According to optB88-vdW on rev-vdW-DF2 geometries, an ordered monolayer of the sulfonic acid C4H10O3S (R-SO3H → RSO3* + H*, R = butyl, H* on a surface anion) on bare hexagonal La₂O₃(0001) (2.99 molecules per nm², 2 per cell) (remark: this kind of calculation missed its lab check; such changes were mostly too negative; includes a rearrangement of the surface) has a Φ_coated − Φ_uncoated (step in E_vac at zero band bending) of -1.37 eV.
According to DFT (LDA), the P21/c monoclinic phase of HfO₂ with N dopants at 3.12% of anion sites and charge-neutralizing O vacancies at 1.56% of sites (clamped to the polar phase's (111) plane at -2% biaxial strain, in its own lowest orientation, Hf32O61N2 cell) (remark: not checked against measurements; the monoclinic phase is strongly distorted) has an energy referenced to the polar Pca21 film of 18.6 meV per formula unit.
According to DFT (r2SCAN), interstitial vanadium diffusion in hafnon (hafnium silicate) (path: the lowest for long-range travel along one line, charge +2) (remark: the supercell may bias an open shell's anisotropy; not checked against measurements) has a strain derivative of the migration barrier for biaxial strain in the (001) plane (tensile positive) of -124 meV/%, a lower limit over orientations of the slope of hopping barrier versus tensile strain, uniaxial loading along [100] of -63 meV/% and a maximum strain derivative of the migration barrier over orientations, uniaxial stress along [100] (tensile strain positive) of -55 meV/%.
According to r2SCAN+rVV10, wurtzite ZnO with Cd on 25% of the cation sites ((0001) film at 0% biaxial strain, one quasi-random Zn36Cd12O48 cell) (remark: not checked against measurements) has a static relative permittivity ε_r normal to c at constant strain of 9.69 and a clamped static relative permittivity along the c axis of 10.57.